DFT results

Task: estimate the ωB97M-V with measured sublimation enthalpies and rev-vdW-DF2's formation energy of the solid result for the reaction Mo(N(CH3)2)4(g) + 2 SiH3CH3(g) → MoSi2(s) + 2 HN(CH3)2(g) + 2 CH3NCH2(g) + 2 H2(g) + 2 CH4(g) (remark: this method missed its lab check).
Answer: reaction enthalpy at 298 K -2.35 eV

Q: What does harmonic transition-state theory on optB88-vdW//rev-vdW-DF2 give for the elementary step CH₃CHCH₂* + * → CH₃CCH₂* + H* on θ-CuAl₂(001) with Al termination (remark: the same calculation in rev-vdW-DF2 missed its lab check on barriers)?
A: The log10 of the forward rate constant in s⁻¹ (200 °C) is 1.1, the log10 of the forward rate constant in s⁻¹ (300 °C) is 3.2, the log10 of the forward rate constant in s⁻¹ (400 °C) is 4.7, the log10 of the backward rate constant in s⁻¹ (300 °C, per site at unit coverages) is 2.8 and the log10 of the reaction probability per collision from the gas (300 °C) is -4.5.

Q: What does transition-state theory on optB88-vdW//r2SCAN+rVV10 give for the reaction Ru(tmm)(CO)3 → Ru(tmm)(CO)2* + CO (Ru(tmm)(CO)3 = tricarbonyl(trimethylenemethane)ruthenium) at a full inhibitor layer of acetic acid (bound by AcOH + OH* → C2H3O2* + H2O; 3.9 per nm²), less one molecule per cell, on amorphous Ta₂O₅ with 4.7 OH per 100 Å² of surface (1.27 nm² supercell, gas pressure 10 Pa) (remark: not checked against measurements; from a constrained structure, not a true saddle; one patch of a glass that a learned potential made; other bonds change too; the slab has a lower form; with estimated vibrations)?
A: The log10 of the net rate per site in s⁻¹, ignoring competing reactions (150 °C) is -10.2, the log10 of the net rate per site in s⁻¹, ignoring competing reactions (250 °C) is -7.0 and the log10 of the net rate per site in s⁻¹, ignoring competing reactions (350 °C) is -6.0.

Q: What does r2SCAN+rVV10//rev-vdW-DF2 give for the elementary step CNH₂* → CNH* + H* at the Si/Ti-terminated (0001) surface of Ti₅Si₃ (remark: not checked against measurements; run without spin, with rev-vdW-DF2's change with spin added; the program warned about an electronic state)?
A: The reaction energy (each species adsorbed separately) is -1.47 eV.

Q: What does r2SCAN+rVV10 give for one Na atom on free-standing pristine monolayer 1H-MoS2, at 2% biaxial tension (where it lands, in a periodic sheet of 81 atoms) (remark: the spin state depends on the k-mesh)?
A: The highest filled level relative to the vacuum (on the atom's side) is -4.02 eV and the lowest empty level relative to the vacuum (on the atom's side) is -3.94 eV.

Q: What does HSE06 on r2SCAN geometries give for an O atom (bonded to 2 In and 2 Zn; 2.88 Å from the defect) at an O vacancy holding one H (charge +1; as H on metal; the missing O was bonded to 2 In and 2 Zn; nearest metals In at 2.1 Å, Zn at 2.2 Å, In at 2.5 Å, Zn at 2.7 Å and Zn at 2.7 Å) in amorphous In-Zn oxide (In:Zn = 1:3) (remark: such values missed their lab check; a learned potential made the glass)?
A: The quadrupole coupling C_Q of ¹⁷O is 3.96 MHz.

Q: What does ωB97X-D3(BJ) give for the transition state of the gas-phase reaction HCl + Si(OH)3(Si(OH)3) → SiH(OH)3 + SiCl(OH)3 (singlet path; second reactant: a molecular model of an oxygen vacancy, which is an Si-Si bond; surface modeled: silica)?
A: The magnitude of the imaginary frequency is 906 cm-1, the H-Si distance (additional bond between the two reactants) is 1.78 Å, the H-Si Mayer bond order (additional bond between the two reactants) is 0.28 and the total Hirshfeld charge on the first reactant's atoms is -0.26 e.

Q: What does HSE06 on r2SCAN geometries give for an O atom (bonded to 2 Ga and 1 Zn; 3.67 Å from the defect) at an O vacancy holding one H (charge -1; as H on metal; the missing O was bonded to 1 In, 1 Ga and 2 Zn; nearest metals Zn at 1.4 Å, Ga at 1.6 Å, Zn at 2.3 Å, In at 2.4 Å and Ga at 3.4 Å) in amorphous In-Ga-Zn oxide (In:Ga:Zn = 1:3:2) (remark: such values missed their lab check; a learned potential made the glass; it may ionize in a larger cell; metals trap two of the electrons, and in HSE06 such forms are almost never as stable as charge +1)?
A: The quadrupole coupling C_Q of ¹⁷O is 4.50 MHz.

Q: What does HSE06 on r2SCAN geometries give for an O atom (bonded to 2 In, 1 Ga and 1 Zn; 3.31 Å from the defect) at interstitial H (charge -1; as a hydroxyl; nearest metals Zn at 2.3 Å, Zn at 2.5 Å, In at 2.5 Å, In at 2.8 Å and Ga at 3.0 Å) in amorphous InGaZnO_x (In/Ga/Zn molar ratio 3/1/1) (remark: such values missed their lab check; a learned potential made the glass; metals trap two of the electrons, and in HSE06 such forms are almost never as stable as charge +1; includes a lasting rearrangement of the glass)?
A: The quadrupole coupling C_Q of ¹⁷O is 2.72 MHz.

Task: estimate the r2SCAN result for polar orthorhombic (Pca21) Hf0.5Zr0.5O2 with La on 6.25% of the cation sites and Ta on 6.25% of the cation sites ((001) film at 0% biaxial strain, one quasi-random Hf14Zr14La2Ta2O64 cell, single domain, axis 1 the long one and 3 along the polarization as counted from fluorite) (remark: not checked against measurements).
Answer: piezoelectric constant d33,f of a clamped film (along its normal) -4.30 pm/V

Task: estimate the r2SCAN ΔSCF on r2SCAN+rVV10 geometries result for an N atom (in C4H13N2Sn; bonded to 2 C and Sn; accepting an H bond from O; one of 2 alike) of the adsorbed product of the step O-Sn(NMe2)3* → O-SnH(NMe2)2* + MeN=CH2 (earlier: Sn(NMe2)4 binds at O-H and loses NMe2 as HNMe2) on hydroxylated α-cristobalite SiO₂(101) (single silanols, 4.9 OH/nm²) (adsorbed at an areal density of 0.61/nm²) (remark: not checked against measurements; the product may have lower forms).
Answer: core-level N 1s binding-energy shift (relative to N bonded to 2 C and Sn in gaseous Sn(NMe2)4) 1.11 eV, initial-state part of the N 1s shift (relative to N bonded to 2 C and Sn in gaseous Sn(NMe2)4) 1.69 eV and final-state (screening) part of the N 1s shift (relative to N bonded to 2 C and Sn in gaseous Sn(NMe2)4) -0.58 eV

Q: What does B2GP-PLYP-D3(BJ)//ωB97X-D3(BJ) give for the gas-phase dissociative ionization e⁻ + TaF5(OMe2) → TaF4(OMe2)⁺ + F + 2 e⁻ (remark: not checked against measurements)?
A: The thermochemical threshold energy at 0 K is 12.53 eV.

Q: What does r2SCAN give for hydrogen interstitial defect in amorphous In-Ga-Zn oxide of metal composition In:Ga:Zn = 1:4:1 (q = -1, H–Ga = 1.80 Å, H–In = 1.92 Å, nearest O at 2.46 Å from H) (remark: a learned potential made the glass; this method's wavenumbers just missed their lab check)?
A: The highest harmonic wavenumber of H is 1318 cm-1 and the Bader charge of H is -0.46 e.

Q: What does r2SCAN give for a Zn atom (bonded to 4 O; 2.91 Å from the defect) at interstitial H (charge -1; as H on metal; nearest metals Zn at 1.7 Å, Ga at 1.7 Å, Zn at 2.9 Å, Zn at 3.0 Å and In at 3.3 Å) in amorphous In-Ga-Zn oxide (In:Ga:Zn = 1:1:2) (remark: not checked against measurements; a learned potential made the glass; usually not the lowest form at this charge; includes a lasting rearrangement of the glass; without the cell's charged background, about 0.2 eV higher per unit of positive charge; with the core hole its sign may differ)?
A: The initial-state Zn 1s binding-energy shift (relative to its element's mean in the defect-free film) is -0.16 eV and the initial-state Zn 1s binding-energy shift (relative to the same atom without the defect) is 0.14 eV.

Task: estimate the HSE06 result for a complex of a Mg-on-Al substitution and H at an interstitial site in theta-Al₂O₃ (most stable geometry for each charge state) (remark: not checked against measurements).
Answer: lowest principal value of the elastic dipole (positive if it expands the crystal) (charge 0) 3.0 eV, middle principal value of the elastic dipole (positive if it expands the crystal) (charge 0) 9.8 eV and highest principal value of the elastic dipole (positive if it expands the crystal) (charge 0) 11.7 eV

Task: estimate the LAK + Boltzmann transport with a constant mean free path result for cubic Mo1 Zn7 (No. 225) (at the r2SCAN equilibrium geometry) (remark: not checked against measurements).
Answer: transverse orbital magnetoresistance Δρ/ρ (averaged over three axes, with field times mean free path at 100 T nm) 1.2 %, transverse orbital magnetoresistance Δρ/ρ (averaged over three axes, with field times mean free path at 1000 T nm) 38 %, longitudinal orbital magnetoresistance Δρ/ρ (averaged over three axes, with field times mean free path at 100 T nm) 0.35 % and longitudinal orbital magnetoresistance Δρ/ρ (averaged over three axes, with field times mean free path at 1000 T nm) 7.4 %